Computed values

AlRe2(103) [I4/mmm]
functional: PBEsol
work function: 5.13 eV

Ba2O(SeO4) [P21/c]
functional: r2SCAN
volume: 18.8 Å³ per atom

CsNaSe [P4/nmm]
functional: r²SCAN+rVV10
density: 3.96 g/cm³
energy above competing phases: -53 meV/atom
cohesive energy: 2.88 eV/atom

La2Ni9Sb [Cmmm]
functional: r2SCAN
remark: the magnetic order is undecided
largest atomic moment: 0.26 μB
magnetisation: 0.07 T
size of the spin polarisation at Fermi level: 42 %
lead of parallel spins over the best other order: 2 meV per magnetic atom

PtSbTi6 [Pm-3]
functional: r2SCAN
energy of formation: -0.56 eV per atom

FeGe2Mn3 [Amm2], spin-paired calculation
functional: r²SCAN+rVV10
energy of formation: 0.43 eV per atom

MgO5Sn2 [Cmcm]
functional: an optimally tuned hybrid (PBE-based)
tuned share of exact exchange at short range: 28.3 %
spread of the Wannier function that it's tuned on: 0.91 Å²

LiTl3Mo2O8 [P63mc], (21-30) surface
functional: r2SCAN
remark: perhaps lowered by a distortion
surface energy: 0.27 J/m²